First-principles data

In2SeS (space group R3m) was studied in PBE+D3(BJ), where its lattice parameter a equals 3.949 Å, its c-axis lattice parameter equals 24.43 Å, its crystal density equals 5.143 g/cm3, its mean nearest-neighbour distance equals 2.592 Å and its average interlayer distance d equals 8.144 Å. Within DFT (LDA), the Sr$_{\mathrm{K}}$ defect in tetragonal ordered K$_{0.5}$Na$_{0.5}$H (space group P4/mmm) (25% Sr doping) is found to have a lattice parameter a of 3.625 Å, a c-axis lattice parameter of 5.097 Å, an avg. dopant–NN distance (6 neighbors) of 2.450 Å and a relative change in volume per atom of -1.127 %.